Calculated properties

compound & space group & system & functional & remark & result \\
\hline
cubic Pt$_{7}$Cu & Fm-3m & Al substitutional on Pt (Al$_{Pt}$) (next to 12 Pt), 1-in-28 replacement & r2SCAN meta-GGA & - & DOS within ~0.4 eV of E$_{F}$ 0.995 states/eV per atom \\
tetragonal HfRh$_{2}$Ag & P4/mmm & - & HSE06 hybrid DFT & - & DOS within ~0.4 eV of E$_{F}$ 0.584 states/eV per atom \\
hexagonal Co$_{5}$Si$_{3}$ & P6$_{3}$/mcm & Fe substitutional on Co (Fe$_{Co}$) (8-fold site), 1-in-20 replacement & r2SCAN meta-GGA & doubtful: the cells may be in different spin or electronic states, so their differences needn't come from the stated change & DOS within ~0.4 eV of E$_{F}$ 0.522 states/eV per atom; near-E$_{F}$ spin polarization -45.76 %; total spin moment per cell 20.33 μ_B; largest on-site spin moment 1.663 μ_B \\
CaPt4Ag & F-43m & Cd substituting for Ag, 1 in 8 & mBEEF & doubtful & DOS within ~0.4 eV of E$_{F}$ 0.505 states/eV per atom \\
theta-Al$_{2}$Cu & I4/mcm & Mg substitutional on Cu (Mg$_{Cu}$), with 25% magnesium & DFT (PBEsol) & - & DOS within ~0.4 eV of E$_{F}$ 0.315 states/eV per atom \\
HfTiMoCo & F-43m & - & HISS & - & DOS within ~0.4 eV of E$_{F}$ 0.428 states/eV per atom \\
L12-ordered CoPt$_{3}$ & - & Ta substitutional on Co (Ta$_{Co}$), 1-in-8 replacement & HSE06 hybrid DFT & - & DOS within ~0.4 eV of E$_{F}$ 0.529 states/eV per atom; near-E$_{F}$ spin polarization -1.12 %; largest on-site spin moment 2.540 μ_B \\
hexagonal Hf$_{6}$MnSn$_{2}$ & P-62m & neutral vacant Sn site (Va$_{Sn}$), 27-atom simulation cell & rVV10 & - & DOS within ~0.4 eV of E$_{F}$ 0.995 states/eV per atom \\
trigonal HfTa$_{3}$C$_{2}$As$_{2}$ & P3m1 & Sn substitutional on As (Sn$_{As}$) (next to 3 Hf and 3 Ta), 1-in-8 replacement & r2SCAN meta-GGA & - & DOS within ~0.4 eV of E$_{F}$ 0.249 states/eV per atom \\
tetragonal Ru$_{3}$FeGa$_{2}$ & P4/mmm & Ni substitutional on Fe (Ni$_{Fe}$), 1-in-4 replacement & r2SCAN meta-GGA & - & DOS within ~0.4 eV of E$_{F}$ 0.812 states/eV per atom; near-E$_{F}$ spin polarization 8.27 %; total spin moment per cell 3.939 μ_B; largest on-site spin moment 3.047 μ_B \\
trigonal NbSnS$_{3}$Se & P3m1 & P substitutional on S (P$_{S}$) (site 6 of 6), 1-in-18 replacement & r2SCAN-L & - & DOS within ~0.4 eV of E$_{F}$ 0.344 states/eV per atom \\
trigonal Ag$_{2}$Cu & P3m1 & - & HSEsol & - & DOS within ~0.4 eV of E$_{F}$ 0.221 states/eV per atom \\
SrPdPO5 & C2/c & neutral O vacancy (site 3 of 3), 32-atom cell & HSE06 hybrid DFT & - & DOS within ~0.4 eV of E$_{F}$ 0.138 states/eV per atom \\
C15 ZrCr$_{2}$ & - & neutral Zr-on-Cr antisite (Zr$_{Cr}$), 24-atom simulation cell & DFT (PBEsol) & - & DOS within ~0.4 eV of E$_{F}$ 0.918 states/eV per atom \\
tetragonal Y$_{2}$IrNi$_{3}$Ga$_{4}$ & P-4m2 & neutral vacant Ga site (Va$_{Ga}$) (site 3 of 3), 30-atom simulation cell & HSE06 hybrid DFT & - & DOS within ~0.4 eV of E$_{F}$ 0.459 states/eV per atom \\
rhombohedral Sn$_{4}$P$_{7}$N & R3 & - & HSE06 hybrid DFT & - & DOS within ~0.4 eV of E$_{F}$ 0.157 states/eV per atom \\
tetragonal ordered LaZn$_{2}$Ga$_{0.5}$Al$_{1.5}$ & P-4m2 & - & TM & - & DOS within ~0.4 eV of E$_{F}$ 0.307 states/eV per atom \\
orthorhombic Sr$_{3}$Rh$_{8}$B$_{6}$ & Fmmm & Ga substitutional on B (Ga$_{B}$) (5-fold site), 1-in-12 replacement & r2SCAN+SOC & - & DOS within ~0.4 eV of E$_{F}$ 0.270 states/eV per atom \\
orthorhombic Sn$_{4}$As$_{3}$S & Cmmm & - & r2SCAN meta-GGA & doubtful: the cell's symmetry or starting geometry may have kept it from a lower structure & DOS within ~0.4 eV of E$_{F}$ 0.397 states/eV per atom \\
monoclinic MnRh$_{2}$Pd$_{6}$ & C2/m & - & mBEEF & not the ground state & DOS within ~0.4 eV of E$_{F}$ 1.217 states/eV per atom; near-E$_{F}$ spin polarization 10.53 %; largest on-site spin moment 4.142 μ_B \\
trigonal LaIrSbO$_{6}$ & P312 & neutral F in an interstitial position (F$_{i}$), 27-atom simulation cell & r2SCAN meta-GGA & - & DOS within ~0.4 eV of E$_{F}$ 0.277 states/eV per atom; near-E$_{F}$ spin polarization -67.03 %; total spin moment per cell 4 μ_B; largest on-site spin moment 0.687 μ_B \\
ScPdGa4 & P21/m & neutral Pd-on-Ga antisite (6-fold site), 24-atom cell & HSE06 hybrid DFT & - & DOS within ~0.4 eV of E$_{F}$ 0.270 states/eV per atom \\
tetragonal MnAgIn$_{2}$Te$_{4}$ & I-42m & Re substitutional on Mn (Re$_{Mn}$), 1-in-4 replacement & r2SCAN meta-GGA & - & DOS within ~0.4 eV of E$_{F}$ 0.293 states/eV per atom; near-E$_{F}$ spin polarization -15.99 %; total spin moment per cell 14.51 μ_B; largest on-site spin moment 4.491 μ_B \\
trigonal Y$_{3}$Rh$_{2}$NiIn$_{3}$ & P31m & - & r2SCAN meta-GGA & - & DOS within ~0.4 eV of E$_{F}$ 0.617 states/eV per atom \\